Relaxed structures from a DFT study of these cases:
- tetraisopropoxohafnium adsorbed on bare Pt(111)
- the reaction Hf(OiPr)4 → C12H27HfO4* + H* (by C-H scission; Hf(OiPr)4 = tetraisopropoxohafnium) on bare Pt(111)
- the reaction Hf(OiPr)4 → Hf(OiPr)3* + OiPr* (Hf(OiPr)4 = tetraisopropoxohafnium) on bare Pt(111)

They can include metastable forms and reference structures, such as a clean host or a free molecule. Learned potentials proposed many of the starting structures, and made any amorphous part.

A molecule (C12H28HfO4), relaxed in r2SCAN+rVV10:
45
C12H28HfO4
Hf -0.088 0.043 -0.063
C 1.054 -1.102 -3.701
C 0.667 -1.993 -2.532
C 1.854 -2.775 -1.993
O 0.11 -1.21 -1.506
H 1.447 -1.693 -4.531
H 1.822 -0.391 -3.387
H 0.188 -0.54 -4.054
H -0.104 -2.702 -2.865
H 2.629 -2.083 -1.653
H 2.279 -3.421 -2.763
H 1.549 -3.394 -1.149
C 2.539 0.553 2.786
C 2.817 0.783 1.309
C 3.903 -0.14 0.782
O 1.639 0.593 0.569
H 1.753 1.225 3.134
H 3.435 0.728 3.385
H 2.208 -0.476 2.945
H 3.137 1.825 1.166
H 4.066 0.034 -0.283
H 3.606 -1.182 0.921
H 4.846 0.025 1.308
C -1.142 -1.196 3.708
C -1.937 -1.103 2.416
C -3.037 -0.057 2.495
O -1.069 -0.803 1.353
H -0.678 -0.233 3.93
H -0.354 -1.945 3.617
H -1.788 -1.471 4.544
H -2.392 -2.082 2.209
H -2.603 0.925 2.698
H -3.58 -0.002 1.551
H -3.745 -0.295 3.291
C -3.259 2.435 -0.965
C -1.815 2.484 -1.437
C -1.684 2.142 -2.913
O -1.04 1.595 -0.674
H -3.318 2.657 0.101
H -3.671 1.437 -1.133
H -3.871 3.158 -1.507
H -1.422 3.497 -1.271
H -0.638 2.18 -3.222
H -2.254 2.84 -3.529
H -2.06 1.132 -3.093

A slab (C12H28HfO4Pt100), relaxed in r2SCAN+rVV10 with the first 50 atoms held:
145
Lattice="13.878 0 0 -6.939 12.0187 0 0 0 30" pbc="T T F"
Pt 0 1.602 6
Pt 2.776 1.602 6
Pt 5.551 1.602 6
Pt 8.327 1.602 6
Pt 11.102 1.602 6
Pt -1.388 4.006 6
Pt 1.388 4.006 6
Pt 4.163 4.006 6
Pt 6.939 4.006 6
Pt 9.715 4.006 6
Pt -2.776 6.41 6
Pt 0 6.41 6
Pt 2.776 6.41 6
Pt 5.551 6.41 6
Pt 8.327 6.41 6
Pt -4.163 8.814 6
Pt -1.388 8.814 6
Pt 1.388 8.814 6
Pt 4.163 8.814 6
Pt 6.939 8.814 6
Pt -5.551 11.217 6
Pt -2.776 11.217 6
Pt 0 11.217 6
Pt 2.776 11.217 6
Pt 5.551 11.217 6
Pt 1.388 0.801 8.266
Pt 4.163 0.801 8.266
Pt 6.939 0.801 8.266
Pt 9.715 0.801 8.266
Pt 12.49 0.801 8.266
Pt 0 3.205 8.266
Pt 2.776 3.205 8.266
Pt 5.551 3.205 8.266
Pt 8.327 3.205 8.266
Pt 11.102 3.205 8.266
Pt -1.388 5.609 8.266
Pt 1.388 5.609 8.266
Pt 4.163 5.609 8.266
Pt 6.939 5.609 8.266
Pt 9.715 5.609 8.266
Pt -2.776 8.012 8.266
Pt 0 8.012 8.266
Pt 2.776 8.012 8.266
Pt 5.551 8.012 8.266
Pt 8.327 8.012 8.266
Pt -4.163 10.416 8.266
Pt -1.388 10.416 8.266
Pt 1.388 10.416 8.266
Pt 4.163 10.416 8.266
Pt 6.939 10.416 8.266
Pt 2.778 0.001 10.503
Pt 5.55 0 10.504
Pt -1.385 2.402 10.502
Pt 1.39 2.401 10.494
Pt 6.947 2.401 10.508
Pt 9.72 2.405 10.51
Pt -2.772 4.811 10.51
Pt 0.004 4.814 10.528
Pt 2.784 4.809 10.537
Pt 5.536 4.798 10.548
Pt 8.329 4.812 10.504
Pt -4.153 7.215 10.504
Pt 1.382 7.202 10.537
Pt 4.161 7.213 10.503
Pt 6.941 7.21 10.502
Pt -5.545 9.611 10.509
Pt -2.773 9.611 10.502
Pt 0.005 9.612 10.505
Pt 2.781 9.616 10.504
Pt 5.556 9.611 10.511
Pt -6.935 12.012 10.509
Pt 1.395 12.017 10.51
Pt 4.173 12.016 10.511
Pt 4.166 2.427 10.55
Pt -1.362 7.197 10.555
Pt 0.007 1.591 12.783
Pt 2.765 1.571 12.781
Pt 5.579 1.574 12.778
Pt 8.351 1.595 12.797
Pt 11.113 1.59 12.794
Pt -1.397 3.984 12.782
Pt 1.386 3.973 12.785
Pt 6.984 4.006 12.779
Pt 9.731 4.002 12.795
Pt -2.792 6.41 12.793
Pt 2.799 6.432 12.82
Pt 5.574 6.442 12.778
Pt 8.336 6.418 12.792
Pt -4.158 8.815 12.799
Pt -1.396 8.843 12.776
Pt 1.413 8.841 12.782
Pt 4.176 8.817 12.795
Pt 6.953 8.822 12.797
Pt -5.548 11.206 12.798
Pt -2.775 11.217 12.793
Pt 0.018 11.217 12.79
Pt 2.795 11.221 12.798
Pt 5.562 11.214 12.801
Pt 4.194 3.998 12.908
Pt 0.004 6.421 12.892
O 3.85 4.214 14.959
O 0.176 6.226 14.964
H 5.473 1.922 15.114
H 6.636 4.129 15.128
H -0.167 8.896 15.148
Hf 1.976 5.162 15.294
H -1.71 6.952 15.287
H 1.202 1.829 15.444
H -1.065 2.898 15.406
H 4.571 7.874 15.47
H 3.864 1.747 15.845
C -0.752 6.926 15.825
H 5.909 5.528 15.941
C 4.837 2.225 15.964
C 4.704 3.732 16.009
C 6.039 4.446 16
H 3.246 8.9 16.04
C -0.263 8.333 16.085
H 12.803 1.304 16.171
C -0.71 2.329 16.272
C 0.807 2.351 16.335
O 1.272 3.689 16.295
C 4.095 8.292 16.364
O 2.717 6.341 16.605
H 0.714 8.305 16.57
H -0.967 8.867 16.728
H 5.313 1.855 16.875
H 4.164 4.006 16.929
H 6.612 4.199 16.897
H -1.259 5.11 16.871
H 4.818 8.94 16.865
C -0.915 6.118 17.098
H -1.138 2.766 17.178
C 3.626 7.179 17.287
H 1.026 0.625 17.609
C 1.331 1.673 17.588
H 2.42 1.717 17.629
H 0.032 6.053 17.64
H 4.492 6.563 17.571
H -1.647 6.606 17.744
H 2.134 8.358 18.31
H 0.932 2.171 18.475
C 2.977 7.708 18.554
H 3.696 8.287 19.137
H 2.613 6.885 19.169

A slab (C12H28HfO4Pt100), relaxed in r2SCAN+rVV10 with the first 50 atoms held:
145
Lattice="13.878 0 0 -6.939 12.0187 0 0 0 30" pbc="T T F"
Pt 0 1.602 6
Pt 2.776 1.602 6
Pt 5.551 1.602 6
Pt 8.327 1.602 6
Pt 11.102 1.602 6
Pt -1.388 4.006 6
Pt 1.388 4.006 6
Pt 4.163 4.006 6
Pt 6.939 4.006 6
Pt 9.715 4.006 6
Pt -2.776 6.41 6
Pt 0 6.41 6
Pt 2.776 6.41 6
Pt 5.551 6.41 6
Pt 8.327 6.41 6
Pt -4.163 8.814 6
Pt -1.388 8.814 6
Pt 1.388 8.814 6
Pt 4.163 8.814 6
Pt 6.939 8.814 6
Pt -5.551 11.217 6
Pt -2.776 11.217 6
Pt 0 11.217 6
Pt 2.776 11.217 6
Pt 5.551 11.217 6
Pt 1.388 0.801 8.266
Pt 4.163 0.801 8.266
Pt 6.939 0.801 8.266
Pt 9.715 0.801 8.266
Pt 12.49 0.801 8.266
Pt 0 3.205 8.266
Pt 2.776 3.205 8.266
Pt 5.551 3.205 8.266
Pt 8.327 3.205 8.266
Pt 11.102 3.205 8.266
Pt -1.388 5.609 8.266
Pt 1.388 5.609 8.266
Pt 4.163 5.609 8.266
Pt 6.939 5.609 8.266
Pt 9.715 5.609 8.266
Pt -2.776 8.012 8.266
Pt 0 8.012 8.266
Pt 2.776 8.012 8.266
Pt 5.551 8.012 8.266
Pt 8.327 8.012 8.266
Pt -4.163 10.416 8.266
Pt -1.388 10.416 8.266
Pt 1.388 10.416 8.266
Pt 4.163 10.416 8.266
Pt 6.939 10.416 8.266
Pt -1.375 2.393 10.532
Pt 1.384 2.397 10.532
Pt 4.172 2.4 10.502
Pt 6.944 2.405 10.512
Pt 9.717 2.399 10.504
Pt 0.005 4.805 10.536
Pt 2.781 4.798 10.501
Pt 5.556 4.806 10.511
Pt 8.327 4.806 10.509
Pt 11.104 4.801 10.497
Pt -1.371 7.198 10.543
Pt 4.165 7.205 10.503
Pt 6.941 7.212 10.506
Pt 9.716 7.206 10.501
Pt -5.553 9.617 10.506
Pt -2.775 9.608 10.504
Pt 0.003 9.614 10.51
Pt 2.781 9.607 10.502
Pt 5.559 9.618 10.504
Pt -4.158 12.015 10.507
Pt -1.382 12.017 10.51
Pt 1.392 12.016 10.511
Pt 4.169 12.015 10.509
Pt 0.006 0.028 10.557
Pt 1.374 7.191 10.554
Pt 2.818 1.595 12.776
Pt 5.572 1.596 12.799
Pt 8.327 1.597 12.801
Pt 11.083 1.593 12.786
Pt -1.415 4 12.792
Pt 1.427 4.002 12.808
Pt 4.182 3.994 12.794
Pt 6.947 3.996 12.801
Pt 9.712 3.997 12.787
Pt -2.808 6.398 12.776
Pt 2.827 6.395 12.786
Pt 5.574 6.397 12.797
Pt 8.322 6.399 12.796
Pt -4.154 8.795 12.793
Pt -1.389 8.825 12.785
Pt 1.416 8.83 12.778
Pt 4.177 8.797 12.791
Pt 6.949 8.795 12.798
Pt -5.521 11.177 12.782
Pt -2.756 11.21 12.791
Pt 0.011 11.217 12.799
Pt 2.78 11.214 12.793
Pt 5.546 11.181 12.784
Pt 0.015 1.577 12.907
Pt 0.012 6.411 12.893
O 0.012 1.993 14.955
O -0.131 6.204 14.972
H 5.962 11.397 15.101
H -5.448 11.62 15.103
H -0.912 8.089 15.159
H 1.589 8.23 15.151
Hf -0.043 4.106 15.268
H 10.168 5.032 15.374
H 3.274 5.764 15.417
H 10.898 2.657 15.617
H 3.176 3.277 15.576
C -0.308 7.395 15.77
H 11.873 0.576 15.917
H 2.277 1.004 15.854
C 12.825 0.048 15.975
C 1.452 0.297 15.959
C 0.117 1.009 15.999
C 1.031 8.025 16.076
H 8.965 4.035 16.205
H 4.694 5.087 16.226
C 9.968 4.461 16.288
C 3.615 5.235 16.315
O -1.57 3.91 16.42
C 2.903 3.9 16.447
O 1.496 4.095 16.422
C 11 3.361 16.463
H 0.891 8.973 16.599
H 1.634 7.358 16.695
H -2.049 6.599 16.765
H 0.065 1.608 16.92
H 5.893 11.436 16.868
H -5.342 11.725 16.866
C -1.085 7.038 17.019
H 9.987 5.147 17.138
H 3.416 5.862 17.188
H -0.53 6.323 17.632
H -1.251 7.941 17.609
H 4.356 2.969 17.741
C 3.284 3.176 17.724
H 9.832 2.141 17.806
H 2.748 2.23 17.81
C 10.816 2.615 17.772
H 11.576 1.843 17.892
H 10.898 3.311 18.609
H 3.034 3.793 18.59

A slab (C12H28HfO4Pt100), relaxed in r2SCAN+rVV10 with the first 50 atoms held:
145
Lattice="13.878 0 0 -6.939 12.0187 0 0 0 30" pbc="T T F"
Pt 0 1.602 6
Pt 2.776 1.602 6
Pt 5.551 1.602 6
Pt 8.327 1.602 6
Pt 11.102 1.602 6
Pt -1.388 4.006 6
Pt 1.388 4.006 6
Pt 4.163 4.006 6
Pt 6.939 4.006 6
Pt 9.715 4.006 6
Pt -2.776 6.41 6
Pt 0 6.41 6
Pt 2.776 6.41 6
Pt 5.551 6.41 6
Pt 8.327 6.41 6
Pt -4.163 8.814 6
Pt -1.388 8.814 6
Pt 1.388 8.814 6
Pt 4.163 8.814 6
Pt 6.939 8.814 6
Pt -5.551 11.217 6
Pt -2.776 11.217 6
Pt 0 11.217 6
Pt 2.776 11.217 6
Pt 5.551 11.217 6
Pt 1.388 0.801 8.266
Pt 4.163 0.801 8.266
Pt 6.939 0.801 8.266
Pt 9.715 0.801 8.266
Pt 12.49 0.801 8.266
Pt 0 3.205 8.266
Pt 2.776 3.205 8.266
Pt 5.551 3.205 8.266
Pt 8.327 3.205 8.266
Pt 11.102 3.205 8.266
Pt -1.388 5.609 8.266
Pt 1.388 5.609 8.266
Pt 4.163 5.609 8.266
Pt 6.939 5.609 8.266
Pt 9.715 5.609 8.266
Pt -2.776 8.012 8.266
Pt 0 8.012 8.266
Pt 2.776 8.012 8.266
Pt 5.551 8.012 8.266
Pt 8.327 8.012 8.266
Pt -4.163 10.416 8.266
Pt -1.388 10.416 8.266
Pt 1.388 10.416 8.266
Pt 4.163 10.416 8.266
Pt 6.939 10.416 8.266
Pt 0 0 10.512
Pt 2.775 0 10.498
Pt 5.564 0.005 10.507
Pt 8.343 0.002 10.501
Pt 11.112 0.005 10.513
Pt -1.38 2.406 10.506
Pt 1.391 2.396 10.497
Pt 4.174 2.404 10.511
Pt 6.954 2.406 10.51
Pt 9.73 2.413 10.516
Pt -2.763 4.818 10.512
Pt 0.009 4.816 10.518
Pt 2.793 4.809 10.503
Pt 5.565 4.815 10.507
Pt 8.339 4.812 10.509
Pt -4.142 7.21 10.506
Pt 1.385 7.207 10.545
Pt 4.178 7.225 10.498
Pt 6.952 7.22 10.504
Pt -5.544 9.618 10.502
Pt -2.76 9.609 10.519
Pt 2.782 9.619 10.503
Pt 5.561 9.624 10.511
Pt -1.361 7.213 10.585
Pt -0.01 9.604 10.559
Pt 0.016 1.598 12.8
Pt 2.8 1.605 12.794
Pt 5.583 1.621 12.798
Pt 8.353 1.612 12.799
Pt 11.126 1.599 12.805
Pt -1.384 3.983 12.775
Pt 1.442 3.966 12.753
Pt 4.208 4.009 12.794
Pt 6.961 4.014 12.791
Pt 9.731 4.007 12.799
Pt -2.77 6.419 12.834
Pt 2.851 6.424 12.771
Pt 5.586 6.416 12.794
Pt 8.339 6.427 12.781
Pt -4.189 8.817 12.768
Pt 1.459 8.846 12.796
Pt 4.202 8.828 12.798
Pt 6.947 8.826 12.799
Pt -5.544 11.225 12.797
Pt 2.81 11.235 12.802
Pt 5.572 11.225 12.805
Pt -2.775 11.264 12.759
Pt 0.051 11.257 12.787
Pt 0.07 6.386 12.877
Pt -1.369 8.866 12.878
H 9.691 4.448 14.846
H 1.465 4.512 14.839
H -2.448 10.833 14.858
O 0.117 6.047 15.029
O -1.729 8.914 14.987
H 8.279 6.365 15.517
H 2.658 6.558 15.505
Hf -1.614 6.942 15.51
C 1.047 5.146 15.657
C -2.145 10.117 15.658
H -0.148 10.9 15.704
C 9.756 4.848 15.905
O -3.076 5.773 15.926
H -4.164 9.412 15.856
H -0.47 3.681 16.055
H 7.608 4.832 16.094
C 8.44 5.531 16.209
C 2.172 5.943 16.271
C -0.969 10.707 16.402
H 11.006 3.203 16.508
C -3.373 9.822 16.492
C 0.299 4.232 16.602
H 9.272 2.915 16.706
H 2.923 5.273 16.696
C 10.061 3.664 16.8
H -3.747 10.741 16.947
H -1.253 11.653 16.867
H 0.989 3.51 17.043
H 1.789 6.599 17.055
H 8.441 5.921 17.232
H -0.62 10.016 17.172
O -1.134 7.379 17.317
H -3.145 9.109 17.289
H -0.171 4.803 17.407
H 10.126 3.981 17.844
H -3.259 6.644 18.712
C -1.281 7.509 18.714
H -1.646 8.529 18.911
H 0.789 8.061 18.975
H -1.962 5.493 19.05
H 0.457 6.339 19.227
C -2.307 6.515 19.228
C 0.072 7.349 19.385
H -2.467 6.646 20.3
H -0.011 7.52 20.46

A slab (C12H28HfO4Pt100), relaxed in r2SCAN+rVV10 with the first 50 atoms held:
145
Lattice="13.878 0 0 -6.939 12.0187 0 0 0 30" pbc="T T F"
Pt 0 1.602 6
Pt 2.776 1.602 6
Pt 5.551 1.602 6
Pt 8.327 1.602 6
Pt 11.102 1.602 6
Pt -1.388 4.006 6
Pt 1.388 4.006 6
Pt 4.163 4.006 6
Pt 6.939 4.006 6
Pt 9.715 4.006 6
Pt -2.776 6.41 6
Pt 0 6.41 6
Pt 2.776 6.41 6
Pt 5.551 6.41 6
Pt 8.327 6.41 6
Pt -4.163 8.814 6
Pt -1.388 8.814 6
Pt 1.388 8.814 6
Pt 4.163 8.814 6
Pt 6.939 8.814 6
Pt -5.551 11.217 6
Pt -2.776 11.217 6
Pt 0 11.217 6
Pt 2.776 11.217 6
Pt 5.551 11.217 6
Pt 1.388 0.801 8.266
Pt 4.163 0.801 8.266
Pt 6.939 0.801 8.266
Pt 9.715 0.801 8.266
Pt 12.49 0.801 8.266
Pt 0 3.205 8.266
Pt 2.776 3.205 8.266
Pt 5.551 3.205 8.266
Pt 8.327 3.205 8.266
Pt 11.102 3.205 8.266
Pt -1.388 5.609 8.266
Pt 1.388 5.609 8.266
Pt 4.163 5.609 8.266
Pt 6.939 5.609 8.266
Pt 9.715 5.609 8.266
Pt -2.776 8.012 8.266
Pt 0 8.012 8.266
Pt 2.776 8.012 8.266
Pt 5.551 8.012 8.266
Pt 8.327 8.012 8.266
Pt -4.163 10.416 8.266
Pt -1.388 10.416 8.266
Pt 1.388 10.416 8.266
Pt 4.163 10.416 8.266
Pt 6.939 10.416 8.266
Pt 2.777 0.002 10.511
Pt 8.332 0.004 10.502
Pt 11.095 0.002 10.505
Pt 1.387 2.402 10.51
Pt 4.162 2.406 10.511
Pt 6.939 2.407 10.507
Pt 12.489 2.393 10.504
Pt 0.003 4.808 10.505
Pt 2.775 4.812 10.513
Pt 5.548 4.808 10.505
Pt 8.337 4.808 10.543
Pt 11.098 4.795 10.514
Pt -1.38 7.215 10.489
Pt 1.39 7.212 10.52
Pt 4.166 7.212 10.513
Pt 6.94 7.201 10.511
Pt 9.7 7.216 10.525
Pt -2.794 9.606 10.543
Pt 0.005 9.617 10.502
Pt 2.779 9.617 10.508
Pt 5.554 9.609 10.504
Pt -1.384 12.016 10.503
Pt 6.937 12.01 10.503
Pt 9.713 2.433 10.561
Pt -5.536 9.6 10.557
Pt -2.756 6.413 12.73
Pt 0 1.604 12.795
Pt 2.777 1.607 12.799
Pt 5.545 1.602 12.792
Pt 8.311 1.574 12.78
Pt 11.114 1.576 12.796
Pt -1.365 3.983 12.767
Pt 1.402 4 12.794
Pt 4.156 4.006 12.801
Pt 6.908 4.009 12.782
Pt 0.007 6.41 12.797
Pt 2.784 6.408 12.804
Pt 5.548 6.407 12.802
Pt -1.352 8.826 12.77
Pt 1.404 8.82 12.799
Pt 4.152 8.81 12.8
Pt 6.899 8.803 12.79
Pt -5.569 11.242 12.777
Pt -2.764 11.237 12.788
Pt 0.002 11.216 12.795
Pt 2.775 11.214 12.8
Pt 5.542 11.208 12.792
Pt 9.706 3.997 12.9
Pt 8.303 6.416 12.854
Pt -4.168 8.82 12.903
H -0.51 6.365 14.732
O 9.814 4.322 14.969
O -4.037 8.529 14.976
H -5.667 10.7 15.016
H 7.585 2.783 15.098
Hf 9.992 6.418 15.261
H -3.226 10.38 15.307
H 10.006 2.323 15.359
H 6.571 7.565 15.592
H -0.663 4.169 15.788
C -3.92 9.695 15.821
C 9.57 3.202 15.854
C -0.725 6.319 15.861
H 6.203 5.893 16.033
O -2.107 6.393 16.035
H -0.387 8.442 15.991
C -5.263 10.371 15.988
C 8.084 3 16.051
H 0.894 4.932 16.131
C -0.178 4.987 16.329
H 1.051 7.455 16.268
C 6.38 6.895 16.436
H 7.887 9.69 16.435
H 7.637 3.9 16.474
C -0.023 7.523 16.455
H -5.165 11.258 16.617
H 7.899 2.158 16.722
O 8.731 6.473 16.706
H 5.472 7.231 16.942
H 11.362 3.602 16.992
H -2.359 8.801 17.02
C 10.297 3.453 17.162
C -3.322 9.287 17.154
H -0.353 4.86 17.401
C 7.563 6.883 17.389
H -0.196 7.572 17.533
H 9.892 4.333 17.666
H 7.737 7.909 17.748
H -3.985 8.601 17.685
H 10.166 2.589 17.817
H -3.183 10.178 17.77
H 7.12 4.969 18.294
C 7.336 5.994 18.6
H 8.222 5.986 19.238
H 6.491 6.362 19.186

A slab (C12H28HfO4Pt100), relaxed in r2SCAN+rVV10 with the first 50 atoms held:
145
Lattice="13.878 0 0 -6.939 12.0187 0 0 0 30" pbc="T T F"
Pt 0 1.602 6
Pt 2.776 1.602 6
Pt 5.551 1.602 6
Pt 8.327 1.602 6
Pt 11.102 1.602 6
Pt -1.388 4.006 6
Pt 1.388 4.006 6
Pt 4.163 4.006 6
Pt 6.939 4.006 6
Pt 9.715 4.006 6
Pt -2.776 6.41 6
Pt 0 6.41 6
Pt 2.776 6.41 6
Pt 5.551 6.41 6
Pt 8.327 6.41 6
Pt -4.163 8.814 6
Pt -1.388 8.814 6
Pt 1.388 8.814 6
Pt 4.163 8.814 6
Pt 6.939 8.814 6
Pt -5.551 11.217 6
Pt -2.776 11.217 6
Pt 0 11.217 6
Pt 2.776 11.217 6
Pt 5.551 11.217 6
Pt 1.388 0.801 8.266
Pt 4.163 0.801 8.266
Pt 6.939 0.801 8.266
Pt 9.715 0.801 8.266
Pt 12.49 0.801 8.266
Pt 0 3.205 8.266
Pt 2.776 3.205 8.266
Pt 5.551 3.205 8.266
Pt 8.327 3.205 8.266
Pt 11.102 3.205 8.266
Pt -1.388 5.609 8.266
Pt 1.388 5.609 8.266
Pt 4.163 5.609 8.266
Pt 6.939 5.609 8.266
Pt 9.715 5.609 8.266
Pt -2.776 8.012 8.266
Pt 0 8.012 8.266
Pt 2.776 8.012 8.266
Pt 5.551 8.012 8.266
Pt 8.327 8.012 8.266
Pt -4.163 10.416 8.266
Pt -1.388 10.416 8.266
Pt 1.388 10.416 8.266
Pt 4.163 10.416 8.266
Pt 6.939 10.416 8.266
Pt 1.371 2.391 10.493
Pt 4.153 2.395 10.51
Pt 6.934 2.4 10.509
Pt 9.712 2.396 10.51
Pt 12.483 2.396 10.502
Pt -0.012 4.822 10.52
Pt 2.773 4.801 10.505
Pt 5.549 4.801 10.509
Pt 8.321 4.802 10.511
Pt 11.095 4.808 10.505
Pt 1.38 7.207 10.546
Pt 4.162 7.207 10.5
Pt 6.934 7.21 10.51
Pt 9.713 7.201 10.505
Pt -2.768 9.593 10.52
Pt -0.007 9.603 10.548
Pt 2.759 9.603 10.508
Pt 5.537 9.61 10.511
Pt 8.318 9.61 10.502
Pt -4.181 12.007 10.494
Pt -1.393 12.014 10.505
Pt 1.384 12.015 10.5
Pt 4.153 12.006 10.511
Pt 6.923 12.008 10.506
Pt -1.369 7.219 10.631
Pt 1.396 3.942 12.749
Pt -2.821 11.247 12.749
Pt -0.028 1.573 12.794
Pt 2.756 1.585 12.79
Pt 5.542 1.601 12.795
Pt 8.314 1.596 12.796
Pt 11.081 1.579 12.796
Pt -1.434 3.96 12.772
Pt 4.165 3.987 12.796
Pt 6.926 3.99 12.8
Pt 9.685 3.978 12.8
Pt -2.847 6.363 12.809
Pt 2.805 6.39 12.777
Pt 5.547 6.391 12.797
Pt 8.292 6.388 12.801
Pt -4.225 8.788 12.772
Pt 4.147 8.798 12.791
Pt 6.911 8.798 12.797
Pt -5.587 11.201 12.794
Pt 0.002 11.238 12.78
Pt 2.759 11.2 12.79
Pt 5.534 11.202 12.798
Pt -0.013 6.352 12.892
Pt -1.445 8.821 12.898
Pt 1.384 8.804 12.856
H 1.083 4.272 14.834
H -2.687 10.836 14.837
O 0.361 6.185 14.994
O -1.44 9.217 15.018
H 4.23 8.989 15.148
H 2.94 11.228 15.089
H -4.028 8.855 15.41
H -1.286 4.175 15.485
Hf 0.183 8.13 15.544
C 0.71 4.951 15.64
C -2.333 10.151 15.646
H 2.706 5.63 16.043
O 1.741 9.064 16.1
H -0.735 11.502 16.132
C 4.128 8.994 16.247
C -3.525 9.416 16.208
C 2.857 11.18 16.19
C -0.521 4.33 16.255
H 1.931 11.679 16.477
C 1.863 5.199 16.588
H 4.099 7.957 16.585
C 2.862 9.732 16.637
H -4.244 10.122 16.628
C -1.554 10.986 16.639
H 3.705 11.725 16.609
H -0.278 3.359 16.69
H 5.012 9.482 16.661
H 2.189 4.257 17.032
H -0.934 4.982 17.028
H -3.209 8.715 16.983
H -2.208 11.738 17.085
O -0.501 7.664 17.28
H 1.569 5.878 17.393
H -1.148 10.359 17.437
H 2.76 9.705 17.733
C -0.429 7.43 18.669
H -0.227 6.358 18.814
H -2.565 7.177 18.841
H 1.661 7.954 18.811
H 0.551 9.296 19.119
H -1.996 8.816 19.206
C -1.767 7.753 19.313
C 0.713 8.227 19.277
H 0.786 8.041 20.35
H -1.746 7.51 20.377

A slab (C12H28HfO4Pt100), relaxed in r2SCAN+rVV10 with the first 50 atoms held:
145
Lattice="13.878 0 0 -6.939 12.0187 0 0 0 30" pbc="T T F"
Pt 0 1.602 6
Pt 2.776 1.602 6
Pt 5.551 1.602 6
Pt 8.327 1.602 6
Pt 11.102 1.602 6
Pt -1.388 4.006 6
Pt 1.388 4.006 6
Pt 4.163 4.006 6
Pt 6.939 4.006 6
Pt 9.715 4.006 6
Pt -2.776 6.41 6
Pt 0 6.41 6
Pt 2.776 6.41 6
Pt 5.551 6.41 6
Pt 8.327 6.41 6
Pt -4.163 8.814 6
Pt -1.388 8.814 6
Pt 1.388 8.814 6
Pt 4.163 8.814 6
Pt 6.939 8.814 6
Pt -5.551 11.217 6
Pt -2.776 11.217 6
Pt 0 11.217 6
Pt 2.776 11.217 6
Pt 5.551 11.217 6
Pt 1.388 0.801 8.266
Pt 4.163 0.801 8.266
Pt 6.939 0.801 8.266
Pt 9.715 0.801 8.266
Pt 12.49 0.801 8.266
Pt 0 3.205 8.266
Pt 2.776 3.205 8.266
Pt 5.551 3.205 8.266
Pt 8.327 3.205 8.266
Pt 11.102 3.205 8.266
Pt -1.388 5.609 8.266
Pt 1.388 5.609 8.266
Pt 4.163 5.609 8.266
Pt 6.939 5.609 8.266
Pt 9.715 5.609 8.266
Pt -2.776 8.012 8.266
Pt 0 8.012 8.266
Pt 2.776 8.012 8.266
Pt 5.551 8.012 8.266
Pt 8.327 8.012 8.266
Pt -4.163 10.416 8.266
Pt -1.388 10.416 8.266
Pt 1.388 10.416 8.266
Pt 4.163 10.416 8.266
Pt 6.939 10.416 8.266
Pt 0.007 0.003 10.512
Pt 2.782 0.006 10.511
Pt 5.555 0.008 10.506
Pt 8.328 0.016 10.513
Pt 11.104 0.003 10.51
Pt -1.383 2.407 10.509
Pt 1.392 2.409 10.511
Pt 4.166 2.412 10.506
Pt 6.946 2.417 10.524
Pt 9.718 2.411 10.524
Pt 0.002 4.813 10.507
Pt 2.79 4.807 10.51
Pt 8.326 4.802 10.537
Pt 11.094 4.806 10.519
Pt -4.165 7.213 10.504
Pt -1.387 7.213 10.507
Pt 1.393 7.215 10.503
Pt 4.181 7.201 10.533
Pt 6.928 7.201 10.547
Pt -5.542 9.619 10.503
Pt -2.767 9.616 10.508
Pt 0.001 9.619 10.508
Pt 2.769 9.621 10.5
Pt 5.552 9.619 10.507
Pt 5.569 4.809 10.566
Pt 0.017 1.612 12.798
Pt 2.777 1.606 12.805
Pt 5.531 1.587 12.767
Pt 8.347 1.555 12.818
Pt 11.139 1.597 12.794
Pt -1.368 4.01 12.795
Pt 1.392 4.014 12.791
Pt 4.149 3.997 12.836
Pt 9.775 4.031 12.843
Pt -2.75 6.424 12.797
Pt 0 6.418 12.796
Pt 2.744 6.411 12.778
Pt 8.375 6.443 12.787
Pt -4.139 8.83 12.798
Pt -1.376 8.819 12.799
Pt 1.387 8.817 12.799
Pt 4.147 8.847 12.769
Pt 6.973 8.857 12.775
Pt -5.534 11.235 12.8
Pt -2.773 11.212 12.793
Pt 0.009 11.208 12.791
Pt 2.787 11.221 12.798
Pt 5.567 11.231 12.795
Pt 6.93 4.015 12.906
Pt 5.555 6.449 12.888
H 8.341 3.227 13.71
O 5.419 6.412 15.014
H 4.374 8.173 15.03
H 6.824 8.65 15.151
Hf 5.671 4.39 15.328
H 1.603 4.511 15.32
H -0.581 11.269 15.334
H 2.976 2.445 15.505
O 5.853 2.149 15.61
H 9.483 5.1 15.573
C 5.024 7.601 15.723
H 8.575 0.64 15.781
C 6.556 1.22 16.018
H 8.347 2.391 16.063
H 8.74 6.609 16.113
C 6.236 8.437 16.058
H -2.054 11.91 16.087
H 0.768 3.252 16.245
O 4.015 4.05 16.241
C -0.969 11.883 16.166
C 8.001 1.396 16.328
C 1.624 3.93 16.251
C 2.924 3.154 16.352
C 9.207 5.682 16.458
H 5.931 9.395 16.485
O 7.083 4.573 16.609
H 3.333 6.626 16.638
H 6.884 7.918 16.767
C 4.207 7.206 16.935
H 10.121 5.931 17
H 1.524 4.625 17.089
H -0.64 11.405 17.09
C 8.247 4.897 17.336
H 8.167 1.212 17.394
H 3.877 8.105 17.459
H 8.73 3.95 17.623
H 4.804 6.602 17.624
H 2.222 1.659 17.742
H 3.984 1.845 17.7
C 3.036 2.382 17.654
H 7.409 6.596 18.373
H 2.987 3.069 18.503
C 7.867 5.634 18.61
H 7.153 5.047 19.191
H 8.751 5.817 19.224
